Computed values

Within DFT-PBEsol, Al5/Rh(111) (unreacted with the surface) (remark: the same calculation in r2SCAN+rVV10 missed its lab check; a larger cell may hold a lower, longer shape) is found to have an energy of the heaped or upright form less the flat-lying form of 2.06 eV. The Li_{Be} defect in wurtzite beryllium oxide in P6_3mc was studied in DD-RSH-CAM (remark: a lower state may be missing; this method missed its lab check on levels), where its zero-phonon line energy E_ZPL for capture of an electron by the defect with charge 0 equals 9.32 eV, its lattice relaxation energy for electron capture by the 0 charge state equals 1.81 eV, its avg. phonon energy (e⁻ capture at q = 0) equals 104 meV, its lower bound on the Huang–Rhys factor S for electron capture in charge state 0 equals 17.4, its classical NMP barrier (e⁻ capture, initial charge state 0) equals 7.79 eV and its luminescence band maximum for radiative capture of an electron by the defect with charge 0 equals 7.51 eV. The reaction MgBr2* → Mg vacancy + MgBr2(g) at a top Mg atom (originally bonded to 5 Cl) on (10-14) surface of MgCl2 (1.56 nm² cell) was studied in HSE06-D3(BJ)//r2SCAN+rVV10 (remark: not checked against measurements), where its desorption energy of the etching product equals 3.41 eV. Within rev-vdW-DF2, the reaction SiH3Cl* → SiH2Cl* + H* on Si-terminated C54-TiSi2(111) precovered with 8.8 Si per nm² (1.36 nm² cell) (remark: this method missed its lab check on clean surfaces' barriers) is found to have an Ea from the adsorbed reactant of 0.94 eV, an ETS − E(separately adsorbed products) of 1.46 eV and an apparent activation barrier, referenced to the gas-phase reactant of 0.62 eV. Within r2SCAN+rVV10, In-for-Ga substitution at the (21-30) 180° domain wall of wurtzite-structure GaN (an IDB* with a kink every 2½ cells, whose step moves those kinks, charge 0, one defect per 87 Å² of wall) (remark: not checked against measurements) is found to have an activation energy for the domain wall to step through the defect (easier direction) of 1.069 eV, a barrier to the wall stepping through the defect in the less favorable direction of 1.075 eV, a highest overall energy barrier for domain-wall motion past the defect in the easier direction of 1.288 eV, a largest overall uphill energy for the domain wall to get past the defect, harder of the two directions of 1.297 eV and a barrier to domain-wall motion in the defect-free reference, same wall area of 1.138 eV. the gas-phase reaction P(NHtBu)3 → P(NHtBu)2 + NHtBu was studied in a collision-limit estimate on CCSD(T)//PBE0-D3(BJ) (remark: not checked against measurements), where its maximum possible log10 k∞ at 200 °C, k∞ in s⁻¹ equals -12.9, its maximum possible log10 k∞ at 300 °C, k∞ in s⁻¹ equals -6.8 and its maximum possible log10 k∞ at 400 °C, k∞ in s⁻¹ equals -2.5. the fragmentation of surface-bound Si3H8 into SiH3SiH2 and SiH3 adsorbates on ZrSi2(021) (Si as the terminating layer, unit cell edges c < a < b) was studied in RPBE//rev-vdW-DF2 (remark: not checked against measurements; a pose with a barely broken bond is lower), where its reaction energy with each species adsorbed separately equals -1.59 eV. The B_{C}–V_{C} center in 4H-silicon carbide (4H polytype, charge 0, spin 1/2, on the quasi-cubic site of C and the quasi-cubic site of C, about C1 symmetry, nucleus: Si with 2 C at 1.87 Å and 1 B at 1.92 Å, 3.23 Å from the atom with the most spin) was studied in DFT-HSE06 (remark: the isotropic part lacks core polarization), where its ²⁹Si principal hyperfine coupling constant (smallest in magnitude) equals -76.8 MHz, its ²⁹Si hyperfine parameter A2 (principal values ordered by magnitude) equals -79.1 MHz and its largest-magnitude principal value of the ²⁹Si hyperfine tensor equals -109 MHz.